Simulation summary

Compound  Symmetry  System  experiment  Method  Calculated electronic band gap [eV]
AuSn2Sb(11-20) surface  R3m  thickness t = 4.1 Å  -  DFT (PBEsol)  0.00
SrMgAl4(10-10) surface  P6/mmm  thickness t = 8.0 Å  -  optB88-vdW  0.00
TiIrAl2  -  (100)-cut slab, ca. 8 Å thick, outermost aluminum exchanged for platinum  -  hybrid DFT (HSE06)  0.00
AlGa3PAs2Sb  P1  -  -  SCAN  0.90
MgFe6Ge4  -  (0001) film, about 13 Å thick (on the ordered crystal's own axes), with Pb for the outermost Ge  -  hybrid DFT (HSE06)  0.00
SrBeAsH  P3m1  (11-20) surface, 7.9 Å film  -  hybrid DFT (HSE06)  2.04
BaNiSn(001) surface  P213  thickness t = 10.3 Å  -  hybrid DFT (HSE06)  0.00
α-HGaO2(010) surface  -  thickness t = 5.9 Å  HGaO2 (α, Pnma): optical gap = 5.27 eV (direct allowed transition, sol-gel dip-coated film on quartz, UV-VIS absorption)  DFT (PBEsol)  2.97
CsRb2Ag3Bi2  R-3m  -  -  PBEsol+D3(BJ)  1.03
Rb2CaZn2Se4(010) surface  C2/m  thickness t = 8.2 Å  -  HISS  2.35
Sr2InSn  Fm-3m  -  -  hybrid DFT (HSE06)  0.00
Hf3TiS2Se6  C2  ultrathin sheet, N = 2 layers  -  vdW-DF-C09  0.25
Ti3AuAl2(010) surface  Cmmm  thickness t = 11.7 Å  -  DFT (PBEsol)  0.00
KRhSe2(10-10) surface  P-3m1  thickness t = 9.9 Å  -  TASK  0.69
FeCr2S4(001) surface  C2/m  thickness t = 15.3 Å  -  hybrid DFT (HSE06)  0.00
Ti3WFe2  P4/mmm  -  -  DFT (PBEsol)  0.00
Ti5MnPt6  Immm  (001) surface, 17.6 Å film  -  BEEF-vdW  0.00
Hf2Pd2Au(110) surface  Cmcm  thickness t = 9.3 Å  -  HSE03  0.00
Pt2In3(0001) surface  P-3m1  thickness t = 16.6 Å  -  DFT (r2SCAN)  0.00
Ta6C5N  Amm2  -  -  vdW-DF-C09  0.00
Ta8V3Mo  I4mm  -  -  DFT (PBEsol)  0.00
Mn2TiSe4  Cm  (010) surface, 8.7 Å film  -  DFT (PBEsol)  0.00
HfSeTe  P21/m  ultrathin sheet, 1 layer thick  -  rev-vdW-DF2  0.00
Nb2W2Mo3  C2/m  (100) surface, 14.9 Å film  -  hybrid DFT (HSE06)  0.00
Rh3Cu  R-3m  (10-10) surface, 7.7 Å film  -  hybrid DFT (HSE06)  0.00
Nb4Ga2BC  P-31m  -  -  revTPSS  0.00
Y2Rh2Au  P4/mbm  -  -  DFT (r2SCAN)  0.00
Co4PdNi(010) surface  Amm2  thickness t = 7.6 Å  -  DFT (PBEsol)  0.00
Ti5Mo(001) surface  P-1  thickness t = 13.2 Å  -  hybrid DFT (HSE06)  0.00
TaMo3W2Al2  I4mm  -  -  DFT (PBEsol)  0.00
Ag2SbF8(100) surface  C2/m  thickness t = 10.0 Å  -  DFT (PBEsol)  0.00
La5Zn4Al(101) surface  P4/mmm  thickness t = 10.9 Å  -  hybrid DFT (HSE06)  0.00